Simulation summary

We ran r²SCAN on Sc3Ni4As4 (Pm) and found that its g(EF) is 0.63 per eV per atom.

We ran r²SCAN+rVV10 on C4H4CdN4O6 (P21/c) and found that its electron effective mass me* along the b direction is 1.7 mₑ and its electron effective mass along [001] is 6.5 mₑ.

When Ag2Cs3Br6 (I4/mmm) is calculated with r²SCAN+rVV10, the visible light transmission (VLT) through a 10 nm film is 91 %, the hyperbolic bandwidth is 0.66 eV and the average interband ε₂ between 800 and 2500 nm is 0.73.

When PaRbOSe2 (P21/m) is calculated with r²SCAN + spin-orbit coupling, the VB spin splitting is 0.00 meV, the VB spin-splitting coefficient α is 0.00 eV Å, the energy separation of the spin-split conduction bands is 0.00 meV and the conduction-band spin-splitting constant α is 0.00 eV Å.

When FeYC (P42/mmc) is calculated with r²SCAN (remark: metallic, and in good metals electrons carry most of the heat), the B/G is 1.88, the longitudinal acoustic velocity is 6.10 km/s, the vt is 3.40 km/s, the average elastic wave velocity vm is 3.79 km/s, the Debye temp. is 448 K and the minimum lattice thermal conductivity κ_min is 1.1 W/(m K).

When TlNaCs2Br6 (Fm-3m) is calculated with r²SCAN + spin-orbit coupling, the VB spin splitting is 0.00 meV, the VB spin-splitting coefficient α is 0.00 eV Å, the energy separation of the spin-split conduction bands is 0.00 meV and the conduction-band spin-splitting constant α is 0.00 eV Å.

When Bi2PtO4 (P4/ncc) is calculated with r²SCAN, the optical absorption per unit volume of a small spherical particle in water between 400 and 700 nm is 4.8 μm²/μm³ and the optical absorption per unit volume of a small spherical particle in water between 700 and 1350 nm is 4.7 μm²/μm³.

When IrRhNiHf (Pmmm) is calculated with r²SCAN, the Ni quadrupolar coupling constant CQ (absolute value) is 3.14 MHz, the Ni NQR frequency ν_NQR (highest line) is 1.69 MHz, the Vzz(Rh) is -5.32 ×10²¹ V/m² and the EFG asymmetry parameter η at the Rh site is 0.81.

When Cs6H5F (C2/m) is calculated with r²SCAN+rVV10, the Vzz(F) is 0.018 ×10²¹ V/m² and the EFG asymmetry parameter η at the F site is 0.65.

We ran r²SCAN on Al3PdBa2 (P63/mmc) and found that its bare intraband plasma frequency ħω_p is 3.63 eV, its minimum principal-axis bare plasma energy ħω_p,min is 3.52 eV, its first (lowest) plasmon energy is 10.73 eV, its solar-weighted absorptance of an optically thick sample is 45 %, its visible light transmission (VLT) through a 10 nm film is 28 % and its hyperbolic bandwidth is 0.00 eV.

When BiCaO3 (R-3) is calculated with r²SCAN, the real permittivity ε′ at 633 nm is 5.0 and the imaginary dielectric function ε2(633 nm) is 0.01.

When CuLaSr (Pmma) is calculated with r²SCAN, the mean atoms-in-molecules (AIM) charge on Sr is 0.65 e, the mean atoms-in-molecules (AIM) charge on La is 0.61 e and the mean atoms-in-molecules (AIM) charge on Cu is -1.26 e.